Simulation summary

When Ba2Sr3Ta4O15 (space group #156) is calculated with HSE06 (remark: doubtful: the cell and its end members may not have kept one structure), the energy relative to the composition-weighted average of Ba5Ta4O15 and Sr5Ta4O15 in their P-3m1 forms is 2.957 meV atom⁻¹.